First-principles data

gas-phase dissociation HfMeCl → HfCl + CH3 by B2GP-PLYP-D3(BJ)//ωB97X-D3(BJ) (remark: not checked against measurements; spin-contaminated) → BDE(0 K) 3.06 eV
the gas-phase dissociation In(CF3) → In + CF3 by r2SCAN-D4//ωB97X-D3(BJ) (remark: not checked against measurements) → BDE(0 K) 2.25 eV
reaction GaH<sub>3</sub>(OH<sub>2</sub>)(g) → GaH<sub>2</sub>(OH<sub>2</sub>)(g) + H(g) by B2GP-PLYP-D3(BJ)//ωB97X-D3(BJ) (remark: not checked against measurements) → BDE(0 K) 3.45 eV
F atom loss from gaseous SiFI₂ to form SiI₂ by CCSD(T)//ωB97X-D3(BJ) (remark: not checked against measurements) → BDE(0 K) 4.68 eV